compound  symmetry  case  functional  remark  result
Ge  Fd-3m  under a constant hydrostatic pressure of 8 GPa, in shear on (111) along [11-2], other stresses relaxed, stress and strain counted from the hydrostatic state  DFT (PBEsol)  -  true shear stress at a shear strain of 21% 4.13 GPa; true shear stress at a shear strain of 22.8% 4.06 GPa; true shear stress at a shear strain of 24.5% 3.93 GPa
low-density amorphous InGaZnO4 (5.53 g/cm³)  -  O atom (bonded to 1 Ga and 3 Zn; 3.80 Å from the defect) at an O vacancy holding two H (charge 0; as two H on metals; the missing O was bonded to 1 In, 1 Ga and 1 Zn; nearest metals Zn at 2.6 Å, In at 2.6 Å, Ga at 2.7 Å, Zn at 2.9 Å and Zn at 3.2 Å)  HSE06 on r2SCAN geometries  such values missed their lab check; a learned potential made the glass  NQCC C_Q for ¹⁷O 2.44 MHz